DFT results

diamond cubic silicon (space group Fd-3m, No. 227), chromium–boron defect pair (Cr_i–B_Si), defect charge 0, electron spin 5/2, point symmetry close to C_3v by r2SCAN on HSE06 geometries -> net spin on all the B atoms 0.08 electrons, net spin on all the Cr atoms 3.59 electrons, net spin on all the Si atoms 1.33 electrons
low quartz (silicon dioxide), nitrogen–boron defect pair (NO–BSi), Q = 0, S = 1, ~C1 by DD-PBE0 on HSE06 geometries (remark: the ground state is unsure; HSE06, which gave the structure, may spread the hole too far) -> net spin on all the B atoms -0.02 electrons, net spin on all the N atoms 1.81 electrons, net spin on all the O atoms 0.20 electrons, net spin on all the Si atoms 0.01 electrons
4H-silicon carbide, vacancy–boron defect pair (VC–BSi), 4H crystal, complex on hexagonal (h) carbon and cubic (k) silicon sites, Q = 0, electron spin 1/2, roughly Cs geometry by HSE06 hybrid DFT -> net spin on all the B atoms 0.00 electrons, net spin on all the C atoms 0.26 electrons, net spin on all the Si atoms 0.74 electrons
c-boron nitride, nitrogen–boron divacancy (VN–VB), q = +1, S = 1/2, approximate Cs symmetry by PBEsol on HSE06 geometries -> net spin on all the B atoms 0.02 electrons, net spin on all the N atoms 0.98 electrons
zircon-type hafnium orthosilicate, boron-on-silicon substitution (BSi), charge +1, spin 1, about C2v symmetry by r2SCAN on HSE06 geometries (remark: a lower, rearranged state exists) -> net spin on all the B atoms -0.03 electrons, net spin on all the Hf atoms -0.03 electrons, net spin on all the O atoms 2.07 electrons, net spin on all the Si atoms 0.00 electrons
disilicon dinitride oxide (Si2N2O) (space group Cmc2_1, No. 36), vacancy–boron defect pair (VO–BSi), 0 charge state, S = 1/2, symmetry close to C1 by HSE06 hybrid DFT -> net spin on all the B atoms 0.02 electrons, net spin on all the N atoms 0.27 electrons, net spin on all the O atoms 0.03 electrons, net spin on all the Si atoms 0.68 electrons
β-silicon nitride (space group P6_3/m, No. 176), carbon–boron defect pair (CSi–BSi), defect charge +1, total spin 1, approximate point group Cs by r2SCAN on HSE06 geometries -> net spin on all the B atoms -0.03 electrons, net spin on all the C atoms 0.00 electrons, net spin on all the N atoms 2.00 electrons, net spin on all the Si atoms 0.02 electrons
monoclinic hafnia, boron interstitial (B_i), +2 charge state, S = 1/2, symmetry close to C1 by PBEsol on HSE06 geometries (remark: this charge is never the stable one) -> net spin on all the B atoms 0.44 electrons, net spin on all the Hf atoms 0.20 electrons, net spin on all the O atoms 0.36 electrons